{"formula": "wurtzite GaN", "sg": "P63mc", "case": "Sr on Ga's site, charge +1, spin 1, about Cs symmetry, nucleus: Ga with 4 N at 1.93 to 1.95 Å, 3.33 Å from the atom with the most spin, mean of 2 alike", "xc": "PBEsol on HSE06 geometries", "remark": "the isotropic part lacks core polarization", "A_iso(⁶⁹Ga) [MHz]": -6.93, "anisotropic part (A∥ − a_iso)/2 of the ⁶⁹Ga hyperfine interaction [MHz]": 0.20}